Computed values

NH₄SbCl₆ [C2/c, monoclinic]
functional: r2SCAN+rVV10
electron effective mass m* along a direction tilted 14° from the reciprocal axis a*: 1.6 mₑ
electron mass 14° off the c-axis: 3.2 mₑ
me*[010]: 4.0 mₑ